{"compound": "potassium lutetium oxide KLuO2", "space_group": "R-3m", "system": "point defect V_{O}^0, 28-atom supercell", "method": "r²SCAN", "mean outward shift of the defect site's first shell of neighbours [Å]": 0.047, "largest shift of a host atom [Å]": 0.075}